DFT results

crystal; space group; system; method; remark; result
FrSbO3; P-1; -; RS-DDH; -; "calculated widest gap near the Fermi level 5.478 eV; calculated gap between filled and empty levels 5.478 eV"
YTiVIr2; F222; -; PBEsol; doubtful: it relaxed to a cell whose proportions differ from the given one's by over 8%; "density of states within about 0.4 eV of the Fermi level 0.754 states/eV per atom; shear modulus (Hill average) 51.98 GPa; Young's modulus (Hill average) 141.6 GPa; elastic constant C11 239.3 GPa; elastic constant C12 128.4 GPa; elastic constant C13 140.9 GPa"
WZ indium phosphide; -; Ir on the In site, 1 in 18; HSE06; doubtful; "net spin moment of the cell 2 μB; largest spin moment on one atom 0.697 μB"
La3IrPt2; C2/m; -; HSE06; -; density of states within about 0.4 eV of the Fermi level 0.482 states/eV per atom
In2Ga2Se3Te; Pm; -; HSE06+D3(BJ); -; "calculated widest gap near the Fermi level 1.055 eV; calculated gap between filled and empty levels 1.055 eV"
K2MnI5; I4mm; neutral vacant I site (1-fold site), 32-atom cell; r2SCAN; -; "net spin moment of the cell 17 μB; largest spin moment on one atom 4.316 μB"
Sc4RuCo; I422; (100) surface, 9.4 Å film; HSE06; -; density of states within about 0.2 eV of the Fermi level 0.623 states/eV per atom
Li2OsCl6; R-3; -; r²SCAN+rVV10; -; "lattice constant a 6.159 Å; lattice constant c 17.06 Å"
HfVCo4; F-43m; Zr on the Hf site, 1 in 4; LDA; -; "density of states within about 0.4 eV of the Fermi level 1.651 states/eV per atom; spin polarisation near the Fermi level -0.12 %; largest spin moment on one atom 0.014 μB"
MgSi2O5; Cmcm; -; r²SCAN+D3(BJ)-ATM; -; hole mass (harmonic mean over directions) 2.777 m_e
Ba4Ca8Al3Pb; Cm; -; r2SCAN; -; formation energy -0.22 eV/atom
Sr5N2SeS; Cm; -; r2SCAN; -; calculated band gap 1.07 eV